Calculations on the indium gallium aluminum oxide In₂GaAlO₆ (#146) with PBE0@PBE yield a calculated smallest valence-to-conduction band gap at the same k-point of 4.657 eV.

With HSE, we obtain for antimony telluride (#166) (under biaxial strain of -1.5% in the (0001) plane, other dimensions fixed) a calculated electronic band gap of 0.00 eV. In the lab, unstrained Sb2Te3 (tetradymite, R-3m) shows a band gap of 0.3 eV (298 K).

Calculations on the copper scandium selenide CuScSe₂ (#122) with PET-OMat-S (machine-learned potential) yield a formation enthalpy of -0.97 eV atom⁻¹.

With PET-MAD-S 1.6 (machine-learned potential), we obtain for NaS (P63/mmc) a formation enthalpy of -0.37 eV atom⁻¹. In experiments on Na2S2 (P-62m), the formation enthalpy is -397 kJ/mol, or -1.029 eV/atom (298 K).

With GGA-PBE, we obtain for SiIn (#186) a DOS near E_F (about ±0.2 eV) of 0.517 states/eV per atom, a Fermi velocity averaged over the Fermi surface of 7.273 10⁵ m/s and a structural energy difference relative to the I4̄m2 form of 54.21 meV per atom.

Calculations on Al2SbAs (R3m) (-2.4% biaxial strain in the (0001) plane, other dimensions held) with HSE06@PBE yield a calculated smallest valence-to-conduction band gap at the same k-point of 1.147 eV.

Calculations on the lead hafnium titanium oxide Pb₂HfTiO₆ (#99) with GGA-PBEsol yield a calculated electronic band gap of 2.40 eV.

With GGA-PBEsol, we obtain for SrZrO3 (Pnma) a volumetric mass density of 5.493 g/cm³, an average distance from each atom to its closest neighbor of 2.176 Å, an a-axis lattice constant of 5.821 Å, a b-axis lattice constant of 8.172 Å, a c lattice constant of 5.766 Å and a mean bond length between the Zr site and its 6 nearest neighbours of 2.095 Å. As measured, it has a density of 5.45 g/cm³ and a = 4.088 Å (on the paper's own axes).

Calculations on InB₃N₄ (#215) with PET-OMat-S (machine-learned potential) yield a Vickers hardness (empirical model) of 18.09 GPa, a polycrystalline longitudinal sound velocity of 8.948 km/s, a polycrystalline transverse sound velocity of 4.815 km/s and a θ_D from elastic constants of 794.7 K.

Calculations on the silver tantalum oxide AgTa₃O₈ (#59) with HSEsol yield a calculated electronic band gap of 2.84 eV.

With SevenNet-0 (machine-learned potential), we obtain for the lanthanum cobalt boride LaCo₂B₂ (#139) a cell volume per atom of 13.2 Å³ per atom.

With GGA-PBE, we obtain for the manganese iron carbide Mn₁₉Fe₄C₆ (#44) a cell volume per atom of 9.7 Å³ per atom.

Calculations on WReS2Te2 (P-6m2) with LDA (remark: doubtful: it includes the strain energy of another functional's geometry) yield a formation enthalpy of -0.22 eV atom⁻¹.

Calculations on Fe7Co6Ni (P2/m) (-1% biaxial strain in the (001) plane) with r²SCAN yield a total magnetic moment per atom of 2.33 μB per atom.

Calculations on the barium titanium niobium oxide Ba₂TiNbO₆ (#123) with MACE-MPA-0 (machine-learned potential) yield a bulk modulus B_0 of 158 GPa.

With GGA-PBEsol, we obtain for the sodium niobium sulfide NaNbS₃ (#161) a cell volume per atom of 21.0 Å³ per atom.

Calculations on SnPt₃SSe₇ (#156) with PBE+D3(BJ) yield a DOS near E_F (about ±0.4 eV) of 0.210 states/eV per atom.

Calculations on Ga₂NAs (#156) (at 2 gigapascals) with rev-vdW-DF2 yield a DOS near E_F (about ±0.4 eV) of 0.288 states/eV per atom.

With r²SCAN+rVV10, we obtain for the lanthanum titanium iron oxide La₂TiFeO₆ (#123) a total magnetic moment per atom of 0.39 μB per atom.

With GW (G0W0 from PBE), we obtain for BiSbSe₂Br₂ (#11) a calculated electronic band gap of 1.90 eV.

Calculations on NaLaSn2O6 (Fm-3m) with LDA yield a cell volume per atom of 12.6 Å³ per atom.

With HSE, we obtain for the yttrium gallium nitride YGaN₂ (#156) a calculated smallest valence-to-conduction band gap at the same k-point of 2.168 eV.

Calculations on NaSb₃O₉ (#191) (+1% (0001) biaxial strain) with PET-OMat-S (machine-learned potential) yield a strain energy per atom of 3.073 meV per atom and an average in-plane stress (σ_xx + σ_yy)/2 (tensile > 0) of 3.273 GPa.

With LDA, we obtain for In₂SeS (#38) (remark: doubtful: it includes the strain energy of another functional's geometry) a total energy with respect to the Pm-ordered phase of 3.263 meV per atom.